Calculated properties

At the GGA-PBEsol level, Fe substituting for Pd in Pd2In3 in P-3m1 (1 in 12) (remark: doubtful) shows a density of states within about 0.4 eV of the Fermi level of 0.372 states/eV per atom.
According to HSE, Cd substituting for Ga (4-fold site) in Ca2Ga2O5 in Ima2 (25% Cd) (remark: doubtful: the run may have ended in a false, metastable or unconverged electronic or spin state) has a theoretical widest gap near the Fermi level of 3.133 eV and a theoretical gap between filled and empty levels of 0.000 eV.
At the r²SCAN+D3(BJ)-ATM level, neutral V_Hg (site 1 of 2) in Cd5Hg2Te7 in Cm, monoclinic (42 atoms per supercell, pure elements as reference) (remark: doubtful: it includes the strain energy of another functional's geometry) shows a formation energy of 2.00 eV.
At the LDA level, the RhCu (100) surface in I41/amd, tetragonal (11.1 Å thick) shows a theoretical band gap of 0.00 eV.
According to GGA-PBEsol, the Nb2Ru (11-20) surface in P-3m1, trigonal (9.0 Å thick) has a surface energy of 2.64 J/m2.
According to r²SCAN+D3(BJ)-ATM, Te_Se in a sheet of Mg2SeI2 (1 out of 9) has a theoretical widest gap near the Fermi level of 3.174 eV and a theoretical gap between filled and empty levels of 3.174 eV.
According to r²SCAN+SOC, the (10-10) surface of ZrNiGa in P-62m (17.7 Å film) (remark: doubtful: it includes the strain energy of another functional's geometry) has a surface energy of 2.28 J/m2.
According to AM05, B_C in Ti6C2O in P42/mnm, tetragonal (12.5% B substitution) has a density of states within about 0.4 eV of the Fermi level of 0.606 states/eV per atom.
According to LDA, the WCuAl (0001) surface in P3112, trigonal (10.6 Å thick) has a density of states within about 0.2 eV of the Fermi level of 0.703 states/eV per atom.
According to MACE-MPA-0 (machine-learned potential), neutral Mg_Pd in Mg4PdAg2 in R-3m, rhombohedral (28 atoms per supercell, pure elements as reference) has a formation energy of 1.51 eV.
According to HSE12, a (100) film of TaRu2Ge (ca. 8 Å thick, in the ordered crystal's own setting, outermost Ru sites occupied by Fe) has a theoretical band gap of 0.00 eV.
According to r²SCAN+SOC, the Ti4MoN4 (100) surface in I4/m, tetragonal (9.9 Å thick) has a work function of 2.95 eV.